| crystal | space group | method | diffusion Monte Carlo correction to the cohesive energy [eV/atom] |
|---|---|---|---|
| calcium selenite | #161 | diffusion Monte Carlo on cohesion (with LDA's fixed nodes, against r2SCAN) | -0.10 |
| K2[B(OH)3](C4H2O4) | P212121 | diffusion Monte Carlo on cohesion (with LDA's fixed nodes, against r2SCAN) | -0.05 |
| BaCaCl$_{4}$F$_{16}$ | #82 | diffusion Monte Carlo on cohesion (with LDA's fixed nodes, against r2SCAN+rVV10) | -0.39 |
| Cs2SiSb2 | Ibam | diffusion Monte Carlo on cohesion (with LDA's fixed nodes, against r2SCAN) | 0.03 |